DFT (r2SCAN) predicts that InCaSiH in P3m1, trigonal (with the lattice vectors of CaInGeH) has a calculated band gap of 0.6 eV.

M08-HX predicts that Cd2MgO3 in P-3m1, trigonal (+1.5% biaxial (0001) strain at constant perpendicular cell length) has a calculated band gap of 5.2 eV.

DFT-PBEsol gives Au2Mo in Fd-3m, cubic a calculated band gap of 0.0 eV.

hybrid DFT (HSE06) predicts that ordered TaTiGe0.5Si0.5 in P4mm, tetragonal (shear strain of +2.25% between the [110] and [001] directions) has a calculated band gap of 0.0 eV.

HSE06+D3(BJ) predicts that HfTeSe in C2/m, monoclinic has a calculated band gap of 0.3 eV.

BEEF-vdW predicts that TiV2Mo in Fm-3m has a calculated band gap of 0.0 eV.

hybrid DFT (HSE06) gives Be2MgP2 in P-3m1, trigonal a calculated band gap of 1.3 eV.

HISS+SOC gives Pb6CdSTe6 in R3m (remark: doubtful: this method may have relaxed the cell to another structure than the given one) a calculated band gap of 0.7 eV.

PBEsol+DMFT predicts that MnV2O4 in Fd-3m (remark: not the ground state) has a calculated band gap of 0.7 eV.

DFT-PBEsol predicts that 10H-SiC in P3m1, trigonal ([0001] axis strained uniaxially by +1%) has a calculated band gap of 1.9 eV. Experiment gives unstrained SiC (α, P63mc) a band gap of 2.99 eV (300 K, indirect).

DSH gives AlZnAsSe in R3m, rhombohedral a calculated band gap of 2.7 eV.

B1WC predicts that TiGeO4 in I41/a has a calculated band gap of 4.1 eV.